MnYb<sub>2</sub>Se<sub>4</sub> [I4<sub>1</sub>/amd], substitutional Bi impurity at the Mn site (BiMn), 1 in 4 / SevenNet-l3i5 (machine-learned potential) / substitution energy E<sub>sub</sub>: -0.14 eV